DFT results

Within GW (G0W0@r²SCAN), orthorhombic O10Sn3Ti2 (space group Cmm2) (start: r²SCAN) is found to have a calculated band gap of 3.88 eV.
K2Cd2O3 (space group P21/c) was studied in DD-r²SCANH with spin-orbit coupling, where its calculated band gap equals 2.77 eV.
tetragonal FeRe3 (space group I4/mmm) was studied in r2SCAN meta-GGA, where its calculated band gap equals 0.00 eV.
Within r2SCAN meta-GGA, Fe4Al3 (space group P1) is found to have a calculated band gap of 0.00 eV.
wolframite-type indium vanadate was studied in HSE06 hybrid DFT, where its calculated band gap equals 3.04 eV.
Within GW (G0W0@r²SCAN), monoclinic HfCl4 (hafnium tetrachloride) (space group P2/c) is found to have a calculated band gap of 6.67 eV.
Within r2SCAN meta-GGA, triclinic Ge2Pd13 (space group P-1) is found to have a calculated band gap of 0.00 eV.
monoclinic HgMg2Te3 (space group Cc) was studied in evGW0, where its calculated band gap equals 2.64 eV.
YO (space group Fm-3m) (no spin) was studied in r²SCAN+rVV10, where its calculated band gap equals 0.00 eV.
tetragonal K2SiTe4Zn (space group I-42m) was studied in HSE06 hybrid DFT, where its calculated band gap equals 1.78 eV.
tetragonal Nb4RuTa4 (space group I4/mmm) was studied in r²SCAN+rVV10, where its calculated band gap equals 0.00 eV.
Within HSE06 hybrid DFT, orthorhombic As2Ba2Mg (space group Ibam) is found to have a calculated band gap of 1.27 eV.